DFT results

DFT-PBE run on CSi3 in P3m1 finished: D(E) averaged from about 0.2 eV below to about 0.2 eV above EF = 0.213 states/eV per atom, average vF = 5.152 10⁵ m/s
rev-vdW-DF2 run on TiPtS2Se2 in P3m1 finished: E_f = -0.85 eV per atom
MACE-MPA-0 (machine-learned potential) run on Co2NiSi6 in I4/mmm, +2% uniaxial strain along [100] finished: strain-induced change in total energy = 3.059 meV per atom, stress along the uniaxial loading direction (positive for tension) = 3.740 GPa
SevenNet-0 (machine-learned potential) run on GaBP2 in P3m1, +2% biaxial strain in the (0001) plane, other dimensions held finished: strain-induced change in total energy = 8.377 meV per atom, mean in-plane stress σ∥ (positive = tensile) = 4.149 GPa
DFT-PBEsol run on Ba2SrTi3O9 in Amm2, -0.8% biaxial strain in the (001) plane finished: strain-induced change in total energy = 2.019 meV per atom, mean in-plane stress σ∥ (positive = tensile) = -3.020 GPa
DFT (LDA) run on CoAgCu2 in P4/mmm, at 5 GPa finished: atomic volume = 11.7 A^3/atom
SevenNet-l3i5 (machine-learned potential) run on ordered Si0.5Ge0.5 in R-3m, +1% biaxial strain in the (0001) plane finished: lowest optical-branch frequency at the BZ center (negative for an imaginary mode) = 105.8 cm-1
rev-vdW-DF2 run on CuGe2Sn3O6 in P4mm finished: E_f = -1.20 eV per atom